- CsCaCuCl4 (space group P21/m): r2SCAN+rVV10 shifted to the HSE06 gap E_onset (direct absorption, α = 1/μm) 4.96 eV, computed optical absorption onset relative to Eg 0.42 eV, E_onset (direct absorption, α = 10/μm) 5.79 eV, linear absorption coefficient (direct transitions, 589 nm) 0.00 per μm, ideal solar cell efficiency for a 0.5 μm thick absorber with direct absorption only 0.0 %
- RaPr₂PdO₅ (space group P4/mbm, tetragonal): r2SCAN shifted to the HSE06 gap (remark: 4f levels left out) E_onset (direct absorption, α = 1/μm) 4.12 eV, computed optical absorption onset relative to Eg 0.09 eV, E_onset (direct absorption, α = 10/μm) 4.29 eV, linear absorption coefficient (direct transitions, 589 nm) 0.00 per μm, ideal solar cell efficiency for a 0.5 μm thick absorber with direct absorption only 0.0 %
- Ba2Mg2MnF10 (space group C2/m): r2SCAN+U shifted to the HSE06 gap E_onset (direct absorption, α = 1/μm) 7.60 eV, computed optical absorption onset relative to Eg 1.83 eV, E_onset (direct absorption, α = 10/μm) 9.46 eV, linear absorption coefficient (direct transitions, 589 nm) 0.00 per μm, ideal solar cell efficiency for a 0.5 μm thick absorber with direct absorption only 0.0 %
- glaserite-type Cs₃NaMo₂O₈: r2SCAN shifted to the HSE06 gap E_onset (direct absorption, α = 1/μm) 6.12 eV, computed optical absorption onset relative to Eg 0.03 eV, E_onset (direct absorption, α = 10/μm) 6.18 eV, linear absorption coefficient (direct transitions, 589 nm) 0.00 per μm, ideal solar cell efficiency for a 0.5 μm thick absorber with direct absorption only 0.0 %
- Mn(SeO₄)₂ (space group C2/m, monoclinic): r2SCAN+rVV10 shifted to the HSE06 gap E_onset (direct absorption, α = 1/μm) 3.56 eV, computed optical absorption onset relative to Eg 0.04 eV, E_onset (direct absorption, α = 10/μm) 3.66 eV, linear absorption coefficient (direct transitions, 589 nm) 0.00 per μm, ideal solar cell efficiency for a 0.5 μm thick absorber with direct absorption only 1.0 %
- tristrontium tellurate (space group R3̄, rhombohedral): r2SCAN shifted to the HSE06 gap E_onset (direct absorption, α = 1/μm) 5.85 eV, computed optical absorption onset relative to Eg 0.70 eV, E_onset (direct absorption, α = 10/μm) 6.20 eV, linear absorption coefficient (direct transitions, 589 nm) 0.00 per μm, ideal solar cell efficiency for a 0.5 μm thick absorber with direct absorption only 0.0 %
- FrSr₂Ta₃O₁₀ (space group P4/mmm, tetragonal): r2SCAN shifted to the HSE06 gap E_onset (direct absorption, α = 1/μm) 4.77 eV, computed optical absorption onset relative to Eg 1.31 eV, E_onset (direct absorption, α = 10/μm) 5.59 eV, linear absorption coefficient (direct transitions, 589 nm) 0.00 per μm, ideal solar cell efficiency for a 0.5 μm thick absorber with direct absorption only 0.0 %
- Y₃ONSe₂ (space group C2/m, monoclinic): r2SCAN shifted to the HSE06 gap E_onset (direct absorption, α = 1/μm) 3.35 eV, computed optical absorption onset relative to Eg 0.31 eV, E_onset (direct absorption, α = 10/μm) 3.67 eV, linear absorption coefficient (direct transitions, 589 nm) 0.00 per μm, ideal solar cell efficiency for a 0.5 μm thick absorber with direct absorption only 2.2 %
- Fr₂LiMnO₄ (space group Cmc2₁, orthorhombic): r2SCAN+U shifted to the HSE06 gap E_onset (direct absorption, α = 1/μm) 3.72 eV, computed optical absorption onset relative to Eg 0.12 eV, E_onset (direct absorption, α = 10/μm) 3.84 eV, linear absorption coefficient (direct transitions, 589 nm) 0.00 per μm, ideal solar cell efficiency for a 0.5 μm thick absorber with direct absorption only 0.5 %
- Ba2YMn2F11 (space group P32): r2SCAN+U shifted to the HSE06 gap E_onset (direct absorption, α = 1/μm) 5.93 eV, computed optical absorption onset relative to Eg 0.66 eV, E_onset (direct absorption, α = 10/μm) 8.86 eV, linear absorption coefficient (direct transitions, 589 nm) 0.00 per μm, ideal solar cell efficiency for a 0.5 μm thick absorber with direct absorption only 0.0 %
- lead(II) selenite (space group P2₁/c, monoclinic): r2SCAN shifted to the HSE06 gap with spin–orbit coupling E_onset (direct absorption, α = 1/μm) 4.34 eV, computed optical absorption onset relative to Eg 0.15 eV, E_onset (direct absorption, α = 10/μm) 4.54 eV, linear absorption coefficient (direct transitions, 589 nm) 0.00 per μm, ideal solar cell efficiency for a 0.5 μm thick absorber with direct absorption only 0.0 %
- lead zirconate titanate 50/50 (space group Cc, monoclinic): r2SCAN shifted to the HSE06 gap E_onset (direct absorption, α = 1/μm) 4.00 eV, computed optical absorption onset relative to Eg 0.17 eV, E_onset (direct absorption, α = 10/μm) 4.53 eV, linear absorption coefficient (direct transitions, 589 nm) 0.00 per μm, ideal solar cell efficiency for a 0.5 μm thick absorber with direct absorption only 0.0 %
- Pb₂Cd(BO₃)₂ (space group C2/m, monoclinic): r2SCAN shifted to the HSE06 gap E_onset (direct absorption, α = 1/μm) 4.21 eV, computed optical absorption onset relative to Eg 0.62 eV, E_onset (direct absorption, α = 10/μm) 4.65 eV, linear absorption coefficient (direct transitions, 589 nm) 0.00 per μm, ideal solar cell efficiency for a 0.5 μm thick absorber with direct absorption only 0.0 %
- Rb₃Ca₂PbF₉ (space group P3̄m1, trigonal): r2SCAN shifted to the HSE06 gap with spin–orbit coupling E_onset (direct absorption, α = 1/μm) 5.91 eV, computed optical absorption onset relative to Eg 0.07 eV, E_onset (direct absorption, α = 10/μm) 5.91 eV, linear absorption coefficient (direct transitions, 589 nm) 0.00 per μm, ideal solar cell efficiency for a 0.5 μm thick absorber with direct absorption only 0.0 %
- AgZnBr₃ (space group C2/m, monoclinic): r2SCAN+rVV10 shifted to the HSE06 gap E_onset (direct absorption, α = 1/μm) 3.91 eV, computed optical absorption onset relative to Eg 0.80 eV, E_onset (direct absorption, α = 10/μm) 4.72 eV, linear absorption coefficient (direct transitions, 589 nm) 0.00 per μm, ideal solar cell efficiency for a 0.5 μm thick absorber with direct absorption only 0.6 %
- Sr₃CaSe₄ (space group P4/mmm, tetragonal): r2SCAN+rVV10 shifted to the HSE06 gap E_onset (direct absorption, α = 1/μm) 3.63 eV, computed optical absorption onset relative to Eg 0.61 eV, E_onset (direct absorption, α = 10/μm) 3.82 eV, linear absorption coefficient (direct transitions, 589 nm) 0.00 per μm, ideal solar cell efficiency for a 0.5 μm thick absorber with direct absorption only 0.8 %
- KMnW2O8 (space group C2/m): r2SCAN+U shifted to the HSE06 gap E_onset (direct absorption, α = 1/μm) 4.28 eV, computed optical absorption onset relative to Eg 0.82 eV, E_onset (direct absorption, α = 10/μm) 4.61 eV, linear absorption coefficient (direct transitions, 589 nm) 0.00 per μm, ideal solar cell efficiency for a 0.5 μm thick absorber with direct absorption only 0.4 %
- K₂TlVO₄ (space group Pmmn, orthorhombic): r2SCAN shifted to the HSE06 gap E_onset (direct absorption, α = 1/μm) 4.65 eV, computed optical absorption onset relative to Eg 0.26 eV, E_onset (direct absorption, α = 10/μm) 4.73 eV, linear absorption coefficient (direct transitions, 589 nm) 0.00 per μm, ideal solar cell efficiency for a 0.5 μm thick absorber with direct absorption only 0.0 %
- C12H12CuN2O2S (space group P-1): r2SCAN+rVV10 shifted to the HSE06 gap E_onset (direct absorption, α = 1/μm) 3.28 eV, computed optical absorption onset relative to Eg 0.07 eV, E_onset (direct absorption, α = 10/μm) 3.30 eV, linear absorption coefficient (direct transitions, 589 nm) 0.00 per μm, ideal solar cell efficiency for a 0.5 μm thick absorber with direct absorption only 2.1 %
- Ag₂UBr₆ (space group R3̄, rhombohedral): r2SCAN+U shifted to the HSE06 gap E_onset (direct absorption, α = 1/μm) 2.86 eV, computed optical absorption onset relative to Eg 0.06 eV, E_onset (direct absorption, α = 10/μm) 4.17 eV, linear absorption coefficient (direct transitions, 589 nm) 0.00 per μm, ideal solar cell efficiency for a 0.5 μm thick absorber with direct absorption only 5.3 %
- NaGeSbO₅ (space group Pna2₁, orthorhombic): r2SCAN shifted to the HSE06 gap E_onset (direct absorption, α = 1/μm) 4.96 eV, computed optical absorption onset relative to Eg 0.51 eV, E_onset (direct absorption, α = 10/μm) 5.63 eV, linear absorption coefficient (direct transitions, 589 nm) 0.00 per μm, ideal solar cell efficiency for a 0.5 μm thick absorber with direct absorption only 0.0 %
- Pb₂VO₂F₅ (space group P1̄, triclinic): r2SCAN shifted to the HSE06 gap E_onset (direct absorption, α = 1/μm) 4.06 eV, computed optical absorption onset relative to Eg 0.18 eV, E_onset (direct absorption, α = 10/μm) 4.36 eV, linear absorption coefficient (direct transitions, 589 nm) 0.00 per μm, ideal solar cell efficiency for a 0.5 μm thick absorber with direct absorption only 0.0 %
- tantalum dioxide bromide (space group Cmcm, orthorhombic): r2SCAN+rVV10 shifted to the HSE06 gap E_onset (direct absorption, α = 1/μm) 3.21 eV, computed optical absorption onset relative to Eg 0.41 eV, E_onset (direct absorption, α = 10/μm) 3.38 eV, linear absorption coefficient (direct transitions, 589 nm) 0.00 per μm, ideal solar cell efficiency for a 0.5 μm thick absorber with direct absorption only 3.0 %
- Ba₄OI₆ (space group P6₃mc, hexagonal): r2SCAN shifted to the HSE06 gap with spin–orbit coupling E_onset (direct absorption, α = 1/μm) 4.84 eV, computed optical absorption onset relative to Eg 0.16 eV, E_onset (direct absorption, α = 10/μm) 5.25 eV, linear absorption coefficient (direct transitions, 589 nm) 0.00 per μm, ideal solar cell efficiency for a 0.5 μm thick absorber with direct absorption only 0.0 %